Simulation summary

Within r²SCAN+D4, the Zn3HgCdTe5 (11-20) surface (R3m) (6.6 Å film) is found to have an ionization energy of 5.4 eV. Within DFT-LDA, SnCd2MgO4 (Amm2) (remark: doubtful: a label or description may not fit the structure that was computed) is found to have a calculated widest gap in the density of states around EF of 0.664 eV. Within r²SCAN, a Sb-on-Hg substitution (SbHg) (site 3 of 3) in Hg3Cd4MgS8 (P3m1) (1 in 9) (remark: doubtful: the moment doesn't fit the electron count, so bands are partly filled on this k-mesh) is found to have a net spin magnetization integrated over the cell of 0.556 μ_B and a largest local magnetic moment (spin contribution) of 0.193 μ_B. the NiPt2Ru3 (11-20) surface (P3m1) (8.1 Å film) was studied in HISS (remark: doubtful: it includes the strain energy of another functional's geometry), where its specific surface energy equals 2.7 J/m². Mo2TiS6 (Cm) was studied in r²SCAN+D3(BJ), where its cell volume per atom equals 18 A^3/atom. Within HSE, Ga6RhSr (P4/mmm) is found to have a density of states within about 0.4 eV of the Fermi energy of 0.275 states/eV per atom. A S-on-Br substitution (SBr) in PdCs2I2Br4 (I4/mmm) (1 in 16) was studied in SevenNet-l3i5 (machine-learned potential), where its substitution energy equals 1.8 eV. V substituting for Hf in ScHfN2 (P4/mmm) (1 in 8) was studied in r²SCAN, where its spin polarization around the Fermi energy equals 7.73 %.